Calculated properties

BeZnTe2 [Pna21] / r2SCAN (remark: doubtful) / effective mass of electrons: 0.40 mₑ
SbBN<sub>2</sub> [P2<sub>1</sub>/m] / r²SCAN+rVV10 (remark: doubtful: it includes the strain energy of another functional's geometry) / heat of formation: 0.37 eV per atom